According to B3LYP-D4/C-PCM with no outer waters, aqueous-phase [WOCl(OH)$_3$(H$_2$O)]− (distorted octahedral, S = 1/2) has a O-H bond length of the most positive H of 0.971 Å, a zero-point energy of 177.4 kJ/mol and a coordination number of W of 6.
At the B3LYP-D4/C-PCM with no outer waters level, [Zn(C$_3$H$_4$N$_2$)$_2$(OH)(H$_2$O)$_2$]+ in water (trigonal bipyramidal, singlet, ligand bound by 2 ring N, protonated at ring N ×2; ligand, in any protonation state: pyrazole) shows a O-H bond length of the most positive H of 0.971 Å, a zero-point energy of 542.4 kJ/mol and a coordination number of Zn of 5.
According to B3LYP-D4/C-PCM with no outer waters, aqueous [Ba(C6H5O7)(OH)(H2O)6]²⁻ (distorted bicapped square antiprismatic, singlet, ligand bound by 1 alcohol OH and 2 carboxyl O, protonated at coordinated alcohol O; ligand, in any protonation state: citrate) has a O-H bond length of the most positive H of 0.969 Å, a zero-point energy of 718.3 kJ/mol and a coordination number of Ba of 10.0.
According to B3LYP-D4/C-PCM with no outer waters, [Co(C$_2$H$_3$O$_2$)$_2$(H$_2$O)$_4$]+ in water (octahedral, singlet, ligand bound by 2 carboxyl O; ligand, in any protonation state: acetate) has a O-H bond length of the most positive H of 0.974 Å, a zero-point energy of 541.2 kJ/mol and a coordination number of Co of 6.